With r2SCAN, we obtain for Sr3Sn2GeF18 in Immm an enthalpy of mixing ΔH_mix from the Fm-3m end members SrSnF6 and SrGeF6 of 3.367 meV atom⁻¹.